Computed values

CsTlTaSI5 (space group Imm2) was studied in LDA, where its calculated band gap equals 0.5 eV.
TiFeNiAl (space group F-43m) was studied in WC, where its calculated band gap equals 0.0 eV.
Within HSE06, Ta3Ir4Cu (space group Pmmm) is found to have a calculated band gap of 0.0 eV.
Within N12, Cu2ZnSnS4 (space group I-42m) (+1.5% uniaxial strain along [100]) is found to have a calculated band gap of 0.4 eV.
TeBr3 (space group Cm) was studied in optB88-vdW, where its calculated band gap equals 1.6 eV.
SrTa2S5O (space group Cm) (+2% uniaxial strain along [001], other dimensions held) was studied in TASK, where its calculated band gap equals 2.0 eV.
NiCN2 (space group Cmcm) was studied in BLYP, where its calculated band gap equals 0.4 eV.
ThCr2Si2-type GdIr2Si2 (-1% (001) biaxial strain) was studied in MGGAC, where its calculated band gap equals 0.0 eV.